Computed values

With r2SCAN+rVV10, we obtain for isolated Cr(ads) at step B (triangular microfacet) of Ag(111) (remark: this method missed its lab check on barriers) a migration barrier on the upper terrace, by hopping of 0.037 eV, an E$_d$ for hopping along the lower side of the step edge of 0.251 eV, a barrier for adatom descent by rolling over the step edge, from the upper-edge site of 0.417 eV, a Schwoebel barrier for hopping over the step edge (descent saddle less terrace saddle) of 0.399 eV, an interlayer diffusion barrier by the exchange (push-out) mechanism, from the upper step edge of 0.157 eV and a step-edge (Ehrlich–Schwoebel) barrier for interlayer exchange, descent saddle minus terrace saddle of 0.139 eV. Calculations on isolated Sn(ads) at step B (triangular microfacet) of Au(111) with RPBE (remark: the same calculation in r2SCAN+rVV10 missed its lab check on barriers) yield a migration barrier on the upper terrace, by hopping of 0.061 eV, an E$_d$ for hopping along the lower side of the step edge of 0.224 eV, a barrier for adatom descent by rolling over the step edge, from the upper-edge site of 0.368 eV, a Schwoebel barrier for hopping over the step edge (descent saddle less terrace saddle) of 0.272 eV, an interlayer diffusion barrier by the exchange (push-out) mechanism, from the upper step edge of 0.064 eV and a step-edge (Ehrlich–Schwoebel) barrier for interlayer exchange, descent saddle minus terrace saddle of -0.032 eV. With RPBE, we obtain for isolated Mg(ads) at step B (triangular microfacet) of Pd(111) (remark: the same calculation in r2SCAN+rVV10 missed its lab check on barriers; the slab's magnetism may be an artefact) a migration barrier on the upper terrace, by hopping of 0.081 eV, an E$_d$ for hopping along the lower side of the step edge of 0.233 eV, a barrier for adatom descent by rolling over the step edge, from the upper-edge site of 0.556 eV, a Schwoebel barrier for hopping over the step edge (descent saddle less terrace saddle) of 0.533 eV, an interlayer diffusion barrier by the exchange (push-out) mechanism, from the upper step edge of 0.244 eV and a step-edge (Ehrlich–Schwoebel) barrier for interlayer exchange, descent saddle minus terrace saddle of 0.221 eV. Calculations on a single Au adatom at an A step (with a square microfacet) of Ru(0001) with r2SCAN+rVV10 (remark: this method missed its lab check on barriers; the slab's magnetism may be an artefact) yield a migration barrier on the upper terrace, by hopping of 0.108 eV, a barrier for adatom descent by rolling over the step edge, from the upper-edge site of 0.305 eV and a Schwoebel barrier for hopping over the step edge (descent saddle less terrace saddle) of 0.167 eV. With DFT-PBEsol, we obtain for isolated Au(ads) at step B (triangular microfacet) of Hf(0001) (remark: the same calculation in r2SCAN+rVV10 missed its lab check on barriers) a migration barrier on the upper terrace, by hopping of 0.193 eV, an E$_d$ for hopping along the lower side of the step edge of 0.303 eV, a barrier for adatom descent by rolling over the step edge, from the upper-edge site of 0.722 eV, a Schwoebel barrier for hopping over the step edge (descent saddle less terrace saddle) of 0.598 eV, an interlayer diffusion barrier by the exchange (push-out) mechanism, from the upper step edge of 0.591 eV and a step-edge (Ehrlich–Schwoebel) barrier for interlayer exchange, descent saddle minus terrace saddle of 0.467 eV. Calculations on a single Ag adatom at an A step (with a square microfacet) of Ir(111) with DFT-PBEsol (remark: the same calculation in r2SCAN+rVV10 missed its lab check on barriers) yield a migration barrier on the upper terrace, by hopping of 0.119 eV, an E$_d$ for hopping along the lower side of the step edge of 0.417 eV, a barrier for adatom descent by rolling over the step edge, from the upper-edge site of 0.172 eV and a Schwoebel barrier for hopping over the step edge (descent saddle less terrace saddle) of 0.038 eV. Calculations on a lone Ni adatom at a step of Rh(100) whose edge runs along a close-packed row with r2SCAN+rVV10 (remark: this method missed its lab check on barriers; the program warned about an electronic state; the slab's magnetism may be an artefact) yield a migration barrier on the upper terrace, by hopping of 0.865 eV, an E$_d$ for hopping along the lower side of the step edge of 0.675 eV, a barrier for adatom descent by rolling over the step edge, from the upper-edge site of 1.179 eV, a Schwoebel barrier for hopping over the step edge (descent saddle less terrace saddle) of 0.405 eV, an interlayer diffusion barrier by the exchange (push-out) mechanism, from the upper step edge of 1.105 eV and a step-edge (Ehrlich–Schwoebel) barrier for interlayer exchange, descent saddle minus terrace saddle of 0.332 eV. With r2SCAN+rVV10, we obtain for a single Zn adatom at an A step (with a square microfacet) of Co(0001) (remark: this method missed its lab check on barriers) a migration barrier on the upper terrace, by hopping of 0.030 eV, an E$_d$ for hopping along the lower side of the step edge of 0.155 eV, a barrier for adatom descent by rolling over the step edge, from the upper-edge site of 0.502 eV, a Schwoebel barrier for hopping over the step edge (descent saddle less terrace saddle) of 0.420 eV, an interlayer diffusion barrier by the exchange (push-out) mechanism, from the upper step edge of 0.523 eV and a step-edge (Ehrlich–Schwoebel) barrier for interlayer exchange, descent saddle minus terrace saddle of 0.441 eV. With RPBE, we obtain for a single Hf adatom at an A step (with a square microfacet) of Pt(111) (remark: the same calculation in r2SCAN+rVV10 missed its lab check on barriers; the adatom is metastable, as it's lower once it enters or rearranges the surface) a migration barrier on the upper terrace, by hopping of 0.139 eV, an E$_d$ for hopping along the lower side of the step edge of 0.741 eV, a barrier for adatom descent by rolling over the step edge, from the upper-edge site of 1.030 eV, a Schwoebel barrier for hopping over the step edge (descent saddle less terrace saddle) of 0.893 eV, an interlayer diffusion barrier by the exchange (push-out) mechanism, from the upper step edge of 0.030 eV and a step-edge (Ehrlich–Schwoebel) barrier for interlayer exchange, descent saddle minus terrace saddle of -0.107 eV. With r2SCAN+rVV10, we obtain for a lone Fe adatom at a step of Mo(110) whose edge runs along a close-packed row (remark: this method missed its lab check on barriers; the slab's magnetism may be an artefact) a migration barrier on the upper terrace, by hopping of 0.417 eV, an E$_d$ for hopping along the lower side of the step edge of 0.513 eV, a barrier for adatom descent by rolling over the step edge, from the upper-edge site of 0.994 eV, a Schwoebel barrier for hopping over the step edge (descent saddle less terrace saddle) of 0.840 eV, an interlayer diffusion barrier by the exchange (push-out) mechanism, from the upper step edge of 0.950 eV and a step-edge (Ehrlich–Schwoebel) barrier for interlayer exchange, descent saddle minus terrace saddle of 0.796 eV. With RPBE, we obtain for isolated W(ads) at step B (triangular microfacet) of Re(0001) (remark: the same calculation in r2SCAN+rVV10 missed its lab check on barriers) a migration barrier on the upper terrace, by hopping of 0.378 eV, an E$_d$ for hopping along the lower side of the step edge of 0.426 eV, a barrier for adatom descent by rolling over the step edge, from the upper-edge site of 1.514 eV, a Schwoebel barrier for hopping over the step edge (descent saddle less terrace saddle) of 1.152 eV, an interlayer diffusion barrier by the exchange (push-out) mechanism, from the upper step edge of 0.859 eV and a step-edge (Ehrlich–Schwoebel) barrier for interlayer exchange, descent saddle minus terrace saddle of 0.498 eV.